DFT results

alpha-gallium by optB86b-vdW (remark: doubtful) => average Fermi velocity 7.155 10⁵ m/s